Computed values

With r²SCAN, we obtain for IrB2 (space group #12) a density ρ of 12.55 g/cc, a decomposition energy (negative if stable) of 78 meV atom⁻¹, an energy of cohesion of 6.60 eV atom⁻¹ and a density of states at the Fermi energy of 0.36 per eV per atom.